Computed values

| Crystal | System | Theory | Remark | Result |
|---|---|---|---|---|
| non-crystalline In–Ga–Zn oxide with [In]:[Ga]:[Zn] = 2:1:3 | O atom (bonded to 3 In and 1 Ga; to 2 In and 1 Ga without the defect; 3.36 Å from the defect) at interstitial H (charge -1; as a hydroxyl; nearest metals Zn at 2.4 Å, Zn at 2.5 Å, In at 2.6 Å, In at 2.6 Å and In at 2.7 Å) | HSE06 on r²SCAN geometries | such values missed their lab check; a learned potential made the glass; metals trap two of the electrons, and in HSE06 such forms are almost never as stable as charge +1; includes a lasting rearrangement of the glass | ¹⁷O QCC (C_Q) -1.78 MHz |
| gas-phase dissociation AlMe2(tBu)⁺ → AlMe(tBu) + CH3⁺ | - | ωB97M-V//ωB97X-D3(BJ) | not checked against measurements | D(0 K) 5.70 eV |
| amorphous Si3N4 with 4.3 NH2 and 4.3 NH per nm² | HfCl4 adsorbed on a full inhibitor layer of butyltrihydroxysilane (bound by Si(nBu)(OH)3 + NH2* → SiC4H11O3* + NH3; 3.4 per nm²), less one molecule per cell,, 1.16 nm² cell, gas at 10 Pa | transition-state theory on ωB97M-V//r²SCAN+rVV10 | not checked against measurements; one patch of a glass that a learned potential made; the reference layer relaxed to a lower form; the slab has a lower form; with estimated vibrations | log10 of the equilibrium fractional coverage by the intact molecule at 250 °C, ignoring reactions 0.0 |
| Br⁻ + YCl2⁺ ion-pair channel of gas-phase YCl2Br under electron impact | - | B2GP-PLYP-D3(BJ)//ωB97X-D3(BJ) | not checked against measurements | thermodynamic threshold energy at 0 K 8.01 eV |
| the gas-phase ligand exchange Ta(CH3)3Cl2 + Si2H6 → TaH(CH3)2Cl2 + CH3SiH2SiH3 | - | ωB97X-D3(BJ) | - | molar activation entropy from infinitely separated reactants along the singlet reaction path at 1 bar and 298 K -185.9 J/(mol K); ZPE contribution to ΔH‡ relative to the separated reactants on the singlet surface 15.8 kJ/mol |
| SiH3 adlayer on Si-terminated NbSi2(10-12) | 1.53 nm² of surface per periodic cell | RPBE//rev-vdW-DF2 | not checked against measurements; the surface itself rearranges; at best metastable in rev-vdW-DF2 | mean formation energy per adsorbate at 8.5 per nm², against SiH4(g) and H2(g) 0.22 eV |
| Ir(MeCp)(chd) adsorbed on Ir(211) | chd: 1,3-cyclohexadiene | RPBE//rev-vdW-DF2 | the same calculation in rev-vdW-DF2 missed its lab check; some starts fell apart, so it may be short-lived | energy of adsorption (negative = exothermic) -1.95 eV; ΔEf (vs. Ir(s), CH4(g), H2(g)) 13.07 eV |
| bare W(110) vs. a-HfO2 (6.7 OH/nm²) | initial uptake of tetrakis(dimethylamido)hafnium after the inhibitor (diethylamino)trimethylsilane (100 Pa; a full layer wherever it stays), precursor supplied at 10 Pa | transition-state theory on optB88-vdW//r²SCAN+rVV10 (no better than guessing on published processes) | r2SCAN+rVV10 missed its lab check on sticking probabilities; first steps on ideal surfaces, not a film's selectivity; one patch of a glass that a learned potential made; the limits are for a further step that takes 1 s or no time; this approach missed its lab check on selectivity; uptake on W(110) may be too high | lower limit of log10 of the uptake-rate ratio W(110)/HfO2 at 150 °C -13.4; upper end of the range of log10(rate on W(110) / rate on HfO2) for uptake at 150 °C -0.5 |